Simulation summary

Within DFT (r2SCAN), a Cu interstitial defect (Cu_i) in orthorhombic lead zirconium oxide (remark: a lower state may be missing; the spin is unsure) is found to have a N_unpaired (q = +3) of 0.0, a N_unpaired (q = +2) of 1, a N_unpaired (q = +1) of 0.0, a N_unpaired (q = -1) of 0.0 and a Cu local moment for q = +2 (PAW sphere) of 0.55 μB.